DFT results

When substitutional fluorine on the oxygen site in monoclinic HZO (HfZrO4) (space group Pc, monoclinic) (polar orthorhombic phase, Hf and Zr in alternate (001) planes, charge 0, spin 1/2, on the O site with 1 Hf and 2 Zr at a mean 2.11 Å, about C1 symmetry, nucleus: Hf with 7 O at 2.06 to 2.23 Å, 3.38 Å from the atom with the most spin) is calculated with HSE06 hybrid DFT (remark: hardly checked against measurements for such a metal; the isotropic part lacks core polarization), the principal ¹⁷⁷Hf hyperfine value (smallest in size) is 25.6 MHz, the principal ¹⁷⁷Hf hyperfine value (middle in size) is 27.8 MHz and the principal ¹⁷⁷Hf hyperfine value (largest in size) is 28.3 MHz.

We ran rev-vdW-DF2//r²SCAN+rVV10 on the etch step (*O)SiF3 + HCl(g) → *OH + SiClF3(g) (HCl breaking the last Si-O back bond; once the site has reacted with 2 HF) on amorphous SiO2 with an OH coverage of 4.1 nm⁻² (at a site where one Si atom starts bonded to F at 1.56, F at 1.57, F at 1.57, O at 1.60 Å, 1.45 nm² cell) (remark: not checked against measurements; one patch of a glass that a learned potential made; one site of one small amorphous model; the surface is metastable, as it has a lower form) and found that its adsorption energy before reaction (negative if bound) is -0.37 eV, its reaction energy (from the separated reactants to the separated products) is 0.42 eV, its reaction energy (from the separated reactants to the separated products, at the best site found) is 0.25 eV and its reaction energy (from the separated reactants to the adsorbed products, before desorption) is 0.09 eV.

When an O atom (neighbours Ga at 1.86 Å (which has 4 O), Ga at 1.99 Å (5 O), Zn at 2.04 Å (4 O), Zn at 2.47 Å (4 O); 2.45 Å from the defect) at an O vacancy holding one H (charge +1; as H on metal; the missing O was bonded to 1 Ga and 3 Zn; nearest metals Ga at 1.8 Å, Zn at 2.1 Å, Zn at 2.3 Å, Zn at 2.8 Å and Zn at 2.9 Å) in InGaZnO4 quenched into the amorphous state at 270 K ps⁻¹ is calculated with LAK ΔSCF on r²SCAN geometries (remark: not checked against measurements; a learned potential made the glass; without the cell's charged background, about 0.2 eV higher per unit of positive charge), the core-level O 1s binding-energy shift (relative to its element's mean in the defect-free film) is 0.38 eV.

We ran ωB97M-V//ωB97X-D3(BJ) on the gas-phase EI fragmentation SnCl2Br2 + e⁻ → [SnCl2Br]⁺ + Br + 2e⁻ (remark: not checked against measurements) and found that its thermochemical threshold energy at 0 K is 11.45 eV.

We ran r2SCAN meta-GGA on hexagonal gallium nitride (GaN) (space group P63mc, hexagonal) (wurtzite structure, in uniaxial strain normal to (10-10), lateral lattice held) and found that its lowest phonon frequency (over a small supercell's wavevectors without the translations, negative if imaginary, at 15% tensile strain) is 3.14 THz.

We ran HSE06 hybrid DFT on a substitutional nitrogen impurity in silicon (Si) (charge -1, N relaxed off the site) (remark: from a small supercell, whose images affect the defect strongly) and found that its distance from N to Si (the 3 nearest Si among the neighbors of N and of its starting site) is 1.83 Å, its stretching force constant between N and Si (the 3 nearest Si among the neighbors of N and of its starting site) is 9.3 eV/Å², its distance from N to Si (the 4th nearest Si among the neighbors of N and of its starting site) is 3.05 Å and its stretching force constant between N and Si (the 4th nearest Si among the neighbors of N and of its starting site) is 1.9 eV/Å².

When a P atom (in C4H10O3P; bonded to 3 O and C) of reacted BuPO3H2 (split into C4H10O3P (on Hf) and H (on O)) on hydroxylated m-HfO2(-111) with terminal and bridging OH coverages of 2.3 and 2.3 nm⁻² (coverage 0.76 per nm²) is calculated with HSE06 ΔSCF on r²SCAN+rVV10 geometries (remark: not checked against measurements; other products may be lower), the core-level P 2p3/2 binding-energy shift (relative to P bonded to 3 O and C in gaseous BuPO3H2) is -0.90 eV.

When CrB-type vanadium monoboride (space group Cmcm, orthorhombic) ((001) top surface, current along [100], single crystal with fully diffuse surfaces) is calculated with r²SCAN + a Boltzmann size-effect model (remark: not checked against measurements; its bulk resistivity comes from a calculation that missed its lab check), the square-wire resistivity at 295 K (5 nm wide) is 55.2 μΩ cm, the square-wire resistivity at 295 K (10 nm wide) is 34.2 μΩ cm and the square-wire resistivity at 295 K (20 nm wide) is 23.5 μΩ cm.

When CHOH on the (110) surface of molybdenum precovered with 6.2 oxygen atoms per nm² (1.12 nm² cell) is calculated with RPBE//rev-vdW-DF2 (remark: the same calculation in rev-vdW-DF2 missed its lab check on clean surfaces), the formation energy (against CH4(g), H2O(g) and H2(g)) is 2.21 eV.

We ran RPBE//rev-vdW-DF2 on the reaction Ru(dmbd)(CO)* → Ru(CO)* + dmbd* on Ru(10-15) (dmbd: 2,3-dimethylbutadiene) (remark: the saddle has no imaginary mode on a rigid slab; the barrier may be too low, as DFT didn't follow the whole path) and found that its activation barrier from the adsorbed reactant is 0.36 eV.

When gaseous 1-C4F8 (name: octafluoro-1-butene) is calculated with r²SCAN-D4//ωB97X-D3(BJ) (remark: this method's mean absolute error is over its lab check's limit), the vertical ionization energy is 10.49 eV and the adiabatic electron affinity is 0.55 eV.

When CF2 on hydroxylated w-ZnO(0001) with 5.6 bridge-bonded OH per nm² (coverage 0.92 per nm², reacted: split into CF (on O and Zn) and F (on Zn), 1 C-F bond opened) is calculated with ωB97M-V//r²SCAN+rVV10 (remark: not checked against measurements; the slab has an unscreened polarization field; other products may be lower), the reactive adsorption energy from the gas (negative if exothermic) is -3.67 eV.